GeF4 (space group C2/c) ((010) biaxial strain, ε∥ = +3%, ε⊥ = 0) was studied in vdW-DF-cx, where its electron band mass equals 1.13 m_e.